Computed values

Compound & Symmetry & Functional & Result \\
\hline
cubic LaCu$_{7}$O$_{12}$ & No. 204 & r2SCAN+U & maximum local magnetic moment 0.84 μB; magnetization 0.00 T; min(E$_{non}$-FM) − E$_{FM}$ -217 meV per magnetic atom \\
cubic Co$_{7}$Ir & No. 225 & r2SCAN meta-GGA & maximum local magnetic moment 2.02 μB; magnetization 1.80 T; absolute value of the spin polarization at E$_{F}$ 50 %; min(E$_{non}$-FM) − E$_{FM}$ 138 meV per magnetic atom \\